Computed values

## Co$_{2}$PtPd (P4mm), -1.2% (110) biaxial strain
EAM (force field) results
volume per atom: 13 Å³ per atom

## InAl2GaPAs3 (Pm), +0.5% biaxial strain in the (001) plane
PBE results
direction-averaged hole mass m$_{h}$ (harmonic mean): 0.146 m_e
E$_{strain}$: 0.503 meV/atom
avg. in-plane stress (+ = tension): 0.662 GPa

## NiCuMg (P3m1)
r²SCAN results
volume per atom: 13 Å³ per atom

## lithium niobite (P$\bar{3}$m1)
PBE results
formation energy from the elements: -1.9 eV/atom